First-principles data

PBEsol + Boltzmann transport with a constant relaxation time predicts that lanthanum nickel phosphide (LaNiP) [P6$_{3}$/mmc] (at the r2SCAN equilibrium geometry) (remark: the same calculation in r2SCAN missed its lab check on Hall coefficients for a constant mean free path; so anisotropic that a polycrystal's value can lie far from the mean) has an ordinary Hall effect (OHE) coefficient in a weak a-axis magnetic field at 295 K (negative for electrons) of 8.62 ×10⁻¹⁰ m³/C, an ordinary Hall resistivity per unit field ρ$_{H}$/B at 295 K for weak B along c (negative for electron-like conduction) of 8.68 ×10⁻¹⁰ m³/C and a directionally averaged low-field Hall coefficient R$_{0}$ at T = 295 K of 8.64 ×10⁻¹⁰ m³/C. PBEsol ΔSCF on r2SCAN+rVV10 geometries predicts that a B atom (bonded to 3 F, and to O of the surface) of intact adsorbed BF3 on Si(100)-(2×1), with one OH and one H on each dimer, and every OH on the same side of the row (coverage 0.85 per nm²) (remark: its lab check passed, but had no case like this) has a binding energy E$_{b}$ of the boron 1s level with respect to the vacuum level of the surface without adsorbates (calibrated to one measured line) of 198.90 eV. ωB97X-D3(BJ) gives gaseous MoCpBr2⁺ (triplet, cation of: dibromo(cyclopentadienyl)molybdenum) a shortest center-to-ligand Mo-C distance of 2.274 angstrom, a longest Mo–C distance from the central atom to a ligand of 2.329 angstrom, a center–ligand internuclear distance R(Mo–Br) of 2.352 angstrom, an angle Br-Mo-Br of 117 deg, a smallest Br–Mo–Cp(centroid) angle of 120 deg and a ∠(Br–Mo–Cp)_max of 123 deg. rev-vdW-DF2//r2SCAN+rVV10 gives the reaction Mo(CO)6 → Mo(CO)5* + CO at a full inhibitor layer of aniline (bound by aniline + OH* → C6H6N* + H2O; 4.5 per nm²), less one molecule per cell, on amorphous Al2O3 with 7.2 OH per nm² (1.11 nm² cell) (remark: not checked against measurements; one patch of a glass that a learned potential made; the slab has a lower form) an adsorbed-product state energy with respect to the isolated reactants of 2.14 eV and a ΔE$_{r}$ for non-interacting reactants going to non-interacting products of 2.28 eV. PBEsol + Boltzmann transport with a constant mean free path gives lithium rhodium hydride (Li$_{4}$RhH$_{5}$) [I4/mmm] (at the r2SCAN equilibrium geometry) (remark: the same calculation in r2SCAN missed its lab check) an effective carrier density derived from the magnitude of the averaged Hall coefficient at 295 K of 2.98 ×10²² cm⁻³ and a Hall mobility at 295 K normalized to a 1 nm mean free path of 1.16 cm2/V·s. rev-vdW-DF2//r2SCAN+rVV10 predicts that hexafluoroacetylacetone (enol) adsorbed on fluorinated monoclinic HfO2(001), with 7.6 bridging F per nm² (molecular adsorption, coverage 0.95 nm⁻²) (remark: not checked against measurements; one of several forms of this termination; the surface is metastable, as it has a lower form; at best metastable, as a reacted form is lower in r2SCAN+rVV10) has an E$_{ads}$ (negative for stable adsorption) of -0.80 eV. scalar-relativistic LDA gives the Cd–Cd pair (neutral atoms, isolated) (lowest-energy state found, with respect to the isolated atoms) (remark: not checked against measurements) an interaction potential at an internuclear distance of 2.4 Å of 0.443 eV, an interaction potential at an internuclear distance of 2.6 Å of 0.010 eV, an interaction potential at an internuclear distance of 2.8 Å of -0.163 eV and an interaction potential at an internuclear distance of 3 Å of -0.217 eV. harmonic transition-state theory on r2SCAN+rVV10//rev-vdW-DF2 predicts that CH$_{3}$CCHC(CH$_{3}$)O* → CH$_{3}$CCHCCH$_{3}$* + O* on Co/Si-terminated CoSi(100) (remark: the same calculation in rev-vdW-DF2 missed its lab check on barriers; the energy of spin polarization is rev-vdW-DF2's; the slab's lower magnetic state isn't used) has a log10(k$_{f}$/s⁻¹) at 200 °C of 6.9, a log10(k$_{f}$/s⁻¹) at 300 °C of 8.0, a log10(k$_{f}$/s⁻¹) at 400 °C of 8.8 and a log10(k$_{rev}$/s⁻¹) at 300 °C, per site at unit coverages of 7.6. DFT (r2SCAN) predicts that Se on O's site in InGaZnO4 [P2/m] (with its cations ordered, on the O site with 1 Ga + 3 In neighbours at a mean 2.15 Å, net spin 1 μB at charge +3 and 0 μB at charge +2, in a metastable form at charge +2) (remark: it has rearranged away from the named sites; one charge is never the lowest (negative U); an unsure charge correction; one vibration describes it poorly; one charge would lose its carrier to a band; from an extrapolated curve; such barriers missed their lab check, and real ones can be far lower) has an electron capture barrier E$_{b}$ (classical, CCD, initial charge state q = +3) of 0.09 eV, a Marcus barrier for electron capture in charge state +3 of 0.20 eV, a classical thermal barrier for hole capture from the 1D configuration-coordinate model, starting charge state +2 of 0.52 eV and a nonradiative hole capture barrier in the Marcus approximation, charge state +2 before capture of 0.50 eV. rev-vdW-DF2//r2SCAN+rVV10 predicts that the reaction Mo(PhEt)2 → Mo(PhEt)* + PhEt* (Mo(PhEt)2 = bis(ethylbenzene)molybdenum) on Mo(110) (clean surface) (in-plane cell area 1.12 nm²) (remark: r2SCAN+rVV10 missed its lab check on barriers; a higher saddle may lie on the way; crowded by its periodic images; the adsorbed molecule has a nearly broken bond; the saddle may be that of another motion) has an E$_{TS}$ − E$_{IS}$, with the adsorbed state as initial state (IS) of 0.61 eV. PBEsol (partly with r2SCAN force constants) + T-matrix and Boltzmann transport predicts that the C$_\text{O}$ defect in corundum-type Ga$_{2}$O$_{3}$ (q = +4, C relaxed into a vacancy–C_i-like complex, phonon–electron scattering omitted, n$_{def}$ = 1 × 10^20 cm^-3) (remark: the same calculation in r2SCAN missed its lab check on dopants that give free carriers) has an average defect scattering rate of 1.5 THz phonons from mass contrast alone of 0.00078 ns⁻¹, an average defect scattering rate of 2 THz phonons from mass contrast alone of 0.0023 ns⁻¹, an average defect scattering rate of 3 THz phonons from mass contrast alone of 0.010 ns⁻¹, an average defect scattering rate of 4 THz phonons from mass contrast alone of 0.020 ns⁻¹, an average defect scattering rate of 6 THz phonons from mass contrast alone of 0.016 ns⁻¹ and an average defect scattering rate of 8 THz phonons from mass contrast alone of 0.70 ns⁻¹. RPBE//r2SCAN+rVV10 gives the reaction O-H* + HfCp(NMe2)3 → O-Hf(NMe2)3* + CpH (first ligand exchange) on hydroxylated α-cristobalite SiO$_{2}$(101) with 4.9 single silanols per nm² (in-plane supercell area 1.63 nm²) (remark: not checked against measurements; other bonds change too) an energy change on going from the separated reactants to the separated products of -1.12 eV and a product-complex energy relative to the separated reactants (products adsorbed, not yet desorbed) of 0.01 eV. r2SCAN+rVV10 gives an isolated W adatom on W(110) with in-surface Ta at a concentration of 1/4 ML (remark: this method missed its lab check on metal adatoms; the added element's arrangement is assumed) an E$_{ads}$ (vs. isolated atom, negative = bound) of -6.952 eV. ωB97M-V/SMD//B3LYP-D4 predicts that aqueous-phase scission of the silicon–germanium bond in Si(SiH$_{3}$)$_{2}$(OH)-GeH$_{3}$ (a molecular model for SiGe) by the F⁻ ion (3 extra explicit H2O, [etchant] = 1 M, associative pathway) (remark: this method missed its lab check) has a reactant complex (RC) electronic energy relative to infinitely separated reactants of -48.6 kJ/mol, a TS1 electronic energy relative to the free reactants (Si-F bond forms) of -25.8 kJ/mol, an electronic energy of formation of the first intermediate (adduct) from the isolated reactants of -47.5 kJ/mol, a ΔE$_{elec}$ of INT2 (bond broken, new group on the center) vs. separated reactants of -46.4 kJ/mol, an electronic energy ΔE of the third TS (transfer of H) measured from the isolated reactants of -7.9 kJ/mol and an electronic energy of the product complex relative to the isolated reactants of -98.9 kJ/mol. r2SCAN+rVV10 gives a free-standing (011) film of 8 cation layers cut from monoclinic (P21/c) ZrO2 (with 1 × (O added as a peroxide) on each face per 38 Å² cell) (remark: not checked against measurements) a mean cation–anion bond length in cation layer 1 (numbered from the surface, average of the two faces) of 2.116 angstrom, a mean cation–anion bond length in cation layer 2 (numbered from the surface, average of the two faces) of 2.136 angstrom, a mean cation–anion bond length in cation layer 3 (numbered from the surface, average of the two faces) of 2.147 angstrom and a mean cation–anion bond length in cation layer 4 (numbered from the surface, average of the two faces) of 2.145 angstrom. r2SCAN+rVV10 predicts that a single Ir adatom on Rh_1ML/Ir(111) (pseudomorphic) (remark: the added element's arrangement is assumed) has a hcp-hollow energy minus fcc-hollow energy of -0.071 eV. HSE06 on r2SCAN+rVV10 geometries gives anatase TiO2 with 1 Ga for Ti and 1 Sb for Ti in 8 formula units (lowest arrangement found, stress-free) (remark: the same calculation in r2SCAN+rVV10 missed its lab check; these methods wrongly put other TiO2 phases below rutile) a ΔE vs. rutile of -15.3 meV per formula unit. rev-vdW-DF2//r2SCAN+rVV10 predicts that the etch step NF3(g) → 3 F (each on 3 Ti) + N (on 3 Ti) (NF3 breaking its N-F bond) on clean Ti(0001) slab (1.19 nm² slab cell) (remark: not checked against measurements; its electronic state is in doubt; r2SCAN+rVV10's magnetism here may be an artefact) has a forward activation barrier starting from the adsorbed reactant of -0.06 eV, a TS energy relative to separated reactants of -0.38 eV, an E$_{b}$,rev of 16.90 eV and a max_(i<j) (E$_{j}$ − E$_{i}$) along the reaction path of 0.00 eV. DFT (r2SCAN) predicts that vacancy-assisted W migration in tantalum carbide (TaC) [Fm$\bar{3}$m] (Ta-site substitutional–vacancy pair, vacancy also on the Ta site) has a q$_{Bader}$(W) at the transition state of 1.50 e, a m_W at the TS of 0.0 Bohr magnetons, a relaxation volume ΔV$_{rel}$ at the transition state of 4.8 Å3, a d$_{min}$(W-C) at the TS of 2.08 angstrom and a d$_{min}$(W-Ta) at the TS of 2.66 angstrom. DFT-PBEsol predicts that randomly located carbon interstitial defects (C_i) in intermetallic NiAl [Pm$\bar{3}$m] (11.8 per 100 lattice sites, initial site selected by a machine-learning potential) (remark: the interstitials may not be on their most stable site; many interstitials left their starting site; many defects may have changed form on relaxing; a cell changed shape, which a film might not allow) has a mass per unit volume of 5.72 g/cm³ and a volume change relative to the perfect crystal with the same number of lattice sites (uncertainty at least 0.5 percentage points) of 9.8 %. ωB97M-V//PBE0-D3(BJ) predicts that the gas-phase reaction Hf(CH3O)(MeCp)2(CH3) → Hf(MeCp)2(CH3) + CH3O (remark: not checked against measurements) has a 298 K enthalpy of reaction of 443.8 kJ/mol. r2SCAN-D4//ωB97X-D3(BJ) predicts that the gas-phase dissociative ionization e⁻ + AlMe2(vinyl) → AlMe2⁺ + C2H3 + 2 e⁻ (remark: not checked against measurements) has a thermochemical onset at 0 K of 9.88 eV. optB88-vdW//rev-vdW-DF2 predicts that CH$_{2}$C(O)CHC(CH$_{2}$)O/Ru(10$\bar{1}$1) (remark: the same calculation in rev-vdW-DF2 missed its lab check) has a formation energy relative to CH$_{4}$(g), H$_{2}$O(g) and H$_{2}$(g) of 3.22 eV. harmonic transition-state theory on rev-vdW-DF2 gives the reaction of adsorbed MoI$_{4}$ with adsorbed Si to form adsorbed MoI$_{3}$ and adsorbed SiI on the Si-terminated (110) facet of Mo$_{3}$Si (remark: this method missed its lab check on barriers; only an estimate, as no saddle converged) a log₁₀(k$_{1}$/s⁻¹), forward step, per site with θ = 1 for each adsorbed reactant, T = 200 °C of 7.9, a log₁₀(k$_{1}$/s⁻¹), forward step, per site with θ = 1 for each adsorbed reactant, T = 300 °C of 8.7, a log₁₀(k$_{1}$/s⁻¹), forward step, per site with θ = 1 for each adsorbed reactant, T = 400 °C of 9.3 and a log10(k$_{rev}$/s⁻¹) at 300 °C, per site at unit coverages of 4.4. ωB97M-V//ωB97X-D3(BJ) predicts that gas-phase abstraction from AlH(CH$_{3}$)$_{2}$ by atomic hydrogen to form AlH(CH$_{2}$)(CH$_{3}$) and H$_{2}$ has a κ$_{Eckart}$ (highest TS, 100 °C) of 4.3, a κ$_{Eckart}$ (highest TS, 200 °C) of 2.4, a κ$_{Eckart}$ (highest TS, 300 °C) of 1.8 and a κ$_{Eckart}$ (highest TS, 400 °C) of 1.6. hybrid DFT (HSE06) gives polar orthorhombic (Pca21) Hf0.5Zr0.5O2 with Ca on 3.12% of the cation sites and compensating vacancies on 1.56% of the O sites (stress-free, one quasi-random Zr16Hf15CaO63 cell) a mean static dielectric constant at fixed strain of 22.8, an ε$_{11}$^S (static, a = long axis) of 19.8, a static dielectric constant along b at fixed strain of 24.1 and an ε$_{cc}$(0) at fixed strain, c being the polar axis of 24.6. DFT (r2SCAN) gives a Zn atom (bonded to 4 O; 2.95 Å from the defect) at an O vacancy holding one H (charge -1; as H on metal; the missing O was bonded to 1 In and 2 Zn; nearest metals Zn at 1.8 Å, In at 2.1 Å, Zn at 2.8 Å, Zn at 2.8 Å and Zn at 3.0 Å) in amorphous oxide with a metal composition of In:Ga:Zn = 1:3:6 (remark: not checked against measurements; a learned potential made the glass; it may ionize in a larger cell; metals trap two of the electrons, and in HSE06 such forms are almost never as stable as charge +1; without the cell's charged background, about 0.2 eV higher per unit of positive charge; with the core hole its sign may differ) an initial-state Zn 1s core-level binding energy shift relative to the Zn average in the defect-free film of -0.04 eV and an initial-state zinc 1s core-electron binding energy minus that of the same atom without the defect of 0.09 eV. RPBE gives a single Mo adatom at a close-packed step of Cu(100) (remark: the same calculation in r2SCAN+rVV10 missed its lab check on barriers; the adatom is metastable, as it's lower once it enters or rearranges the surface) an E$_{d}$ on the upper terrace (hop mechanism) of 0.455 eV, an activation energy for adatom hopping along the foot of the step of 0.283 eV, a downhill hopping barrier across the step, from the upper edge of 0.787 eV, an ESB for a descending hop (descent transition state relative to terrace transition state) of 0.377 eV, a descent saddle-point energy for the exchange mechanism, relative to the upper-edge adsorption site of 0.406 eV and an ESB for descent by exchange (descent transition state relative to terrace transition state) of -0.003 eV. LDA on r2SCAN+rVV10 geometries gives a polar Pca2_1 Hf$_{0.5}$Zr$_{0.5}$O$_{2}$(001) slab between the Ti faces of two TiN(111) electrodes shorted together (8 cation planes thick, ordered alloy, rock-salt TiN strained to fit the film, abrupt single-domain model, polarization counted from cubic fluorite, polarized from bottom to top, with one O vacancy between cation planes 3 and 4 from the bottom, on a site that is threefold in the bulk, one per 79 Å², neutral cell) (remark: not checked against measurements; the film became distorted at an interface) a ΔE$_{vac}$ (ref. O$_{2}$, 0 K, uncorrected) of 6.82 eV. r2SCAN+rVV10 predicts that tetragonal (P42/nmc) HfO2 with In on 6.25% of the cation sites and compensating vacancies on 1.56% of the O sites (clamped to the polar phase's (111) plane at -2% biaxial strain, in its own lowest orientation, one quasi-random Hf30In2O63 cell) (remark: the tetragonal cell is distorted, and is tetragonal only on average) has a mass per unit volume of 10.031 g/cm³ and an effective polar phonon frequency of 290 1/cm. r2SCAN molecular dynamics predicts that the recoil ejection of O from the surface of monolayer of MoS2, then modified (added O: 0.7 per nm²) (single trajectory, topmost O bonded to 1 surface S atom and given 4.231 eV of kinetic energy along the outward normal, 1.40 nm² supercell, T = 0 K) has a normal kinetic energy of the O atom at 8.63 fs of 1.73 eV, a normal kinetic energy of the O atom at 27.52 fs of 0.46 eV, a normal kinetic energy of the O atom at 48.52 fs of 0.39 eV and a normal kinetic energy of the O atom at 72.52 fs of 0.33 eV. r2SCAN+rVV10 gives one Sn atom on a free-standing 1H-WS$_{2}$ sheet with a WS3 vacancy complex cut from the top side, three S neighbours of the missing W being absent (at the top of the penetration barrier) a sheet deformation energy of 2.08 eV.